Calculated properties

DFT-LDA gives In on the Hg site in Cu2HgI4 [P-42m, No. 111] (1 out of 4) (remark: doubtful) a total magnetization of the cell of 0.302 μB and a maximum local spin moment of 0.060 μB.